* diamond cubic silicon (Fd-3m), C–H complex (Cᵢ–Hᵢ), charge 0, C1 symmetry, local vibrational mode: the highest of 7, mainly a stretch of C-H: HSE06 at r2SCAN's lattice vibrational wavenumber in the harmonic approximation using a cell with 64 sites and a single k point 2976 cm⁻¹